Computed values

- SnGeS2Se2 (P21/m): r2SCAN (remark: doubtful: it includes the strain energy of another functional's geometry) ΔH_f -0.30 eV per atom
- Cd1 Hg1 O6 V2 (P1): r2SCAN+D3(BJ) ΔH_f -2.01 eV per atom
- α-stannous oxide, isolated sheet, 1-layer: SevenNet-0 (machine-learned potential) (remark: doubtful: it includes the strain energy of another functional's geometry) ΔH_f -1.30 eV per atom
- Magnéli phase Ti8O15: BLYP (remark: doubtful: it includes the strain energy of another functional's geometry) ΔH_f -3.17 eV per atom; vs measured: formation enthalpy -7105 kJ/mol (298 K)